{"compound": "amorphous SiO2 with 4.1 OH per nm²", "system": "reaction Mo(cht)(CO)3 → Mo(cht)(CO)2* + CO (Mo(cht)(CO)3 = tricarbonyl(cycloheptatriene)molybdenum) at a full inhibitor layer of trimethoxy(propyl)silane (bound by Si(nPr)(OMe)3 + H* → SiC5H13O2* + CH4O; 2.8 per nm²), 1.45 nm² cell, gas at 10 Pa", "method": "transition-state theory on HSE06-D3(BJ)//r²SCAN+rVV10", "remark": "not checked against measurements; a structure isn't fully relaxed; from a constrained structure, not a true saddle; one patch of a glass that a learned potential made; the slab has a lower form; with estimated vibrations", "log10 k_fwd (k_fwd in s⁻¹, adsorbed reactant) at 250 °C": -34.9}